Calculated properties

- Ta4Nb2C3 (Cm): MACE-MPA-0 (machine-learned potential) bulk modulus B 276 GPa
- Ti3VWSi3 (P6322): PET-MAD-S 1.6 (machine-learned potential) bulk modulus B 164 GPa
- CsRbMg2Cl6 (P-6m2): DFT-PBE bulk modulus B 14 GPa
- Al3NPSb (Cm): MACE-MPA-0 (machine-learned potential) (remark: doubtful: it relaxed to a cell whose proportions differ from the given one's by over 8%) bulk modulus B 82 GPa
- Ag2PdSn (Pmn21): PET-MAD-S 1.6 (machine-learned potential) bulk modulus B 102 GPa
- Nb2Br7Cl (Cm): PET-MAD-S 1.6+D3(BJ) (machine-learned potential) bulk modulus B 17 GPa
- Si3C2Ge (I-4m2): MACE-MPA-0 (machine-learned potential) bulk modulus B 144 GPa
- InGaAl2P4 (R3m): DFT-PBE bulk modulus B 74 GPa
- Cd2Hg2ZnTe5 (R3m): rev-vdW-DF2 bulk modulus B 35 GPa
- HfWO4 (P21): PET-OMAD-S (machine-learned potential) bulk modulus B 246 GPa
- MgCdZn2O4 (P3m1): DFT (LDA) bulk modulus B 134 GPa
- zinc-blende gallium mononitride (F-43m): PET-MAD-S 1.6 (machine-learned potential) bulk modulus B 189 GPa; vs measured: GaN (wurtzite, P63mc): bulk modulus 187 GPa (bulk material, high-pressure X-ray diffraction)
- Sn7Ge (P-43m): DFT (LDA) bulk modulus B 48 GPa
- InGa2AsP2 (Cc): DFT-PBEsol bulk modulus B 73 GPa
- Mg2Cd2CaZnO6 (Cm): DFT-PBEsol bulk modulus B 108 GPa
- Ba2MnFeO6 (P4/mmm): DFT-PBEsol bulk modulus B 159 GPa
- GaAl2N3 (Cmc21): DFT-PBEsol bulk modulus B 197 GPa
- Sn3SiC4 (P-43m): DFT-r2SCAN bulk modulus B 157 GPa
- SnGeO4 (Cmmm): rigid-ion Morse (force field) bulk modulus B 247 GPa
- La2AlGaO6 (C2/m): DFT-PBEsol bulk modulus B 187 GPa
- CaMg5Te6 (Cm): PET-OMat-S+D3(BJ) (machine-learned potential) bulk modulus B 35 GPa
- silver tetrachloroaluminate (AgAlCl4) (C2/m): PET-OMat-S+D3(BJ) (machine-learned potential) bulk modulus B 21 GPa
- Be3ZnSTeSe2 (Cm): RPBE (remark: doubtful) bulk modulus B 100 GPa
- Ti4TaNbMoAl9 (Pmmm): MACE-MPA-0 (machine-learned potential) bulk modulus B 150 GPa